Computed values

When the (110) surface of Hf5TaFe4 [P4/mmm] (6.6 Å film) is calculated with GGA-PBEsol, the mean distance to the nearest neighbour is 2.625 Å, the distance between the film's outermost nuclei is 4.446 Å and the shortest distance between two atoms is 2.493 Å.